DFT results

compound, symmetry, system, theory, result
Cd₃SCl₄, "P3m1, #156", -, the Bethe-Salpeter equation (on r2SCAN's bands), binding energy of the lowest singlet exciton by the Bethe-Salpeter equation 0.342 eV; height of the first bright exciton above the lowest singlet 0.000 meV; total oscillator strength of the first bright exciton 0.52 per nm³
SrCl2, P4/nmm, gap: G0W0, the Bethe-Salpeter equation (on r2SCAN's bands), binding energy of the lowest singlet exciton by the Bethe-Salpeter equation 0.693 eV; height of the first bright exciton above the lowest singlet 0.000 meV; total oscillator strength of the first bright exciton 2.85 per nm³; height of the lowest singlet exciton above the lowest triplet 119.6 meV
Na₃VO₃S, "R3c, #161", gap: G0W0, the Bethe-Salpeter equation (on r2SCAN's bands), binding energy of the lowest singlet exciton by the Bethe-Salpeter equation 2.234 eV; separation of the first bright exciton from the lowest singlet 385 meV; total oscillator strength of the first bright exciton 1.07 per nm³; best-polarised oscillator strength of the first bright exciton 3.2 per nm³; height of the lowest singlet exciton above the lowest triplet 298.3 meV
hexagonal Y₂O₂S, -, -, the Bethe-Salpeter equation (on r2SCAN's bands), binding energy of the lowest singlet exciton by the Bethe-Salpeter equation 0.331 eV; height of the first bright exciton above the lowest singlet 0.000 meV
Ba₂TiSiO₆, "Cm, #8", -, the Bethe-Salpeter equation (on r2SCAN's bands), binding energy of the lowest singlet exciton by the Bethe-Salpeter equation 1.659 eV; height of the first bright exciton above the lowest singlet 379 meV; total oscillator strength of the first bright exciton 0.24 per nm³; height of the lowest singlet exciton above the lowest triplet 198.5 meV
tetragonal GeS2, I-42d, -, the Bethe-Salpeter equation (on r2SCAN's bands), binding energy of the lowest singlet exciton by the Bethe-Salpeter equation 0.513 eV; height of the first bright exciton above the lowest singlet 0.000 meV; total oscillator strength of the first bright exciton 0.32 per nm³; height of the lowest singlet exciton above the lowest triplet 237.4 meV
alpha-Li₃N, -, gap: HSE06, the Bethe-Salpeter equation (on r2SCAN's bands), binding energy of the lowest singlet exciton by the Bethe-Salpeter equation 0.175 eV; height of the first bright exciton above the lowest singlet 0.000 meV; total oscillator strength of the first bright exciton 0.63 per nm³; best-polarised oscillator strength of the first bright exciton 0.9 per nm³
KZnInBrCl3, Pnma, -, the Bethe-Salpeter equation (on r2SCAN's bands), binding energy of the lowest singlet exciton by the Bethe-Salpeter equation 1.046 eV; height of the first bright exciton above the lowest singlet 0.000 meV; separation of the lowest singlet from the first that isn't dark 0.000 meV; total oscillator strength of the first bright exciton 2.96 per nm³; best-polarised oscillator strength of the first bright exciton 8.9 per nm³; height of the lowest singlet exciton above the lowest triplet 930.9 meV
Si(NH₂)F₃, "C222₁, #20", gap: G0W0, the Bethe-Salpeter equation (on r2SCAN's bands), binding energy of the lowest singlet exciton by the Bethe-Salpeter equation 1.208 eV; height of the first bright exciton above the lowest singlet 0.000 meV; separation of the lowest singlet from the first that isn't dark 0.000 meV; total oscillator strength of the first bright exciton 1.33 per nm³; best-polarised oscillator strength of the first bright exciton 4.0 per nm³; height of the lowest singlet exciton above the lowest triplet 169.9 meV
BaAl4O7, C2/c, gap: G0W0, the Bethe-Salpeter equation (on r2SCAN's bands), binding energy of the lowest singlet exciton by the Bethe-Salpeter equation 0.690 eV; height of the first bright exciton above the lowest singlet 0.000 meV; separation of the lowest singlet from the first that isn't dark 0.000 meV; total oscillator strength of the first bright exciton 0.17 per nm³; best-polarised oscillator strength of the first bright exciton 0.5 per nm³; height of the lowest singlet exciton above the lowest triplet 57.1 meV
potassium Kurrol's salt (KPO3), P21/c, gap: G0W0, the Bethe-Salpeter equation (on r2SCAN's bands), binding energy of the lowest singlet exciton by the Bethe-Salpeter equation 1.462 eV; height of the first bright exciton above the lowest singlet 0.000 meV; separation of the lowest singlet from the first that isn't dark 0.000 meV; total oscillator strength of the first bright exciton 0.12 per nm³; best-polarised oscillator strength of the first bright exciton 0.4 per nm³; height of the lowest singlet exciton above the lowest triplet 240.2 meV
KLiHfS₃, "Cmcm, #63", -, the Bethe-Salpeter equation (on r2SCAN's bands), binding energy of the lowest singlet exciton by the Bethe-Salpeter equation 0.382 eV; height of the first bright exciton above the lowest singlet 0.000 meV; separation of the lowest singlet from the first that isn't dark 0.000 meV; total oscillator strength of the first bright exciton 0.97 per nm³; best-polarised oscillator strength of the first bright exciton 2.9 per nm³